[HSE06] chloropyromorphite (ClO12P3Pb5): calculated minimum direct band gap = 4.88 eV